Simulation summary

4H-SiC, Cl-vacancy pair (Cl_C–Va_Si), 4H polytype, charge +1, spin 1, on the hexagonal site of Si and the quasi-cubic site of C, about Cs symmetry
functional: r²SCAN on HSE06 geometries
remark: such values missed their lab check; not corrected for spin contamination
zero-field splitting D (spin-spin part only): 1942 MHz
size of the zero-field splitting E (spin-spin part only): 358 MHz

gas-phase ligand exchange between RhCl3 and Si2H6 to form RhHCl2 and SiH3SiH2Cl
functional: ωB97X-D3(BJ)
remark: a ground state's spin is unsure
activation entropy at 298 K and 1 bar (from separated reactants, triplet path): -146.4 J/(mol K)
zero-point contribution to the activation enthalpy (from separated reactants, triplet path): 3.9 kJ/mol

clean copper (111) surface, trimethylaluminium adsorbed on a full inhibitor layer of butanethiol (bound by BuSH → C4H9S* + ½ H2; 6.1 per nm²), less one molecule per cell,, 1.48 nm² cell, gas at 10 Pa
functional: transition-state theory on optB88-vdW//r²SCAN+rVV10
remark: not checked against measurements; with estimated vibrations
log10 of the equilibrium fractional coverage by the intact molecule, ignoring reactions (250 °C): -7.6

fluorine-terminated m-HfO2(001) with a bridging F density of 7.6 nm⁻², surface O atom (bonded to 2 Hf, and to Hf of the adsorbate; 0.2 Å below the adsorbate-free surface's top heavy atom) beside intact adsorbed HfCl4, coverage 0.95 per nm²
functional: HSE06 ΔSCF on r²SCAN+rVV10 geometries
remark: its lab check passed, but had no case like this; one of several forms of this termination; the surface is metastable, as it has a lower form
core-level O 1s binding energy (from the vacuum level of the adsorbate-free surface, calibrated to one measured line): 536.61 eV
core-level O 1s binding-energy shift (relative to the substrate's own line): 0.13 eV

gaseous PdH(acac), name: (acetylacetonato)hydridopalladium
functional: ωB97M-V//ωB97X-D3(BJ)
Pd 4d share of the extra electron's orbital in the relaxed anion: 43 %
H 1s share of the extra electron's orbital in the relaxed anion: 21 %
Pd 5s share of the extra electron's orbital in the relaxed anion: 16 %
O 2p share of the extra electron's orbital in the relaxed anion: 8 %
share of the extra electron's orbital in the relaxed anion that lies outside the free atoms' occupied shells: 9 %
root-mean-square radius of the extra electron's orbital in the relaxed anion: 1.8 Å

single Au atom on Se-deficient freestanding monolayer 1H-MoSe2, one Se atom removed from the top surface, where it lands from above, in a periodic sheet of 80 atoms
functional: r²SCAN+rVV10
highest filled level relative to the vacuum (on the atom's side): -4.70 eV
lowest empty level relative to the vacuum (on the atom's side): -4.40 eV

reaction [In(H2O)6]³⁺ + C5HF6O2⁻ ⇌ [In(C5HF6O2)(H2O)4]²⁺ + 2 H2O in aqueous solution, ligand, in any protonation state: hexafluoroacetylacetonate
functional: ωB97M-V/C-PCM//B3LYP-D4 with no outer waters
remark: the same calculation in ωB97M-V/SMD missed its lab check
log10 of the binding constant at 25 °C: 12.8

gas-phase dissociation Ta(NtBu)(NEtMe)3 → Ta(NtBu)(NEtMe)2 + NEtMe
functional: ωB97M-V//ωB97X-D3(BJ)
remark: not checked against measurements
bond dissociation energy at 0 K: 4.00 eV